gaseous HfF4(NH3)⁺, doublet, in loosely held pieces, cation of: amminetetrafluorohafnium by ωB97X-D3(BJ) => shortest Hf-F distance 1.883 Å, Hf-N distance 4.579 Å
gaseous HfF4⁺, doublet, cation of: hafnium tetrafluoride by ωB97X-D3(BJ) => shortest Hf-F distance (center to ligand) 1.852 Å, longest Hf-F distance (center to ligand) 2.017 Å, smallest F-Hf-F angle 59 degrees, largest F-Hf-F angle 118 degrees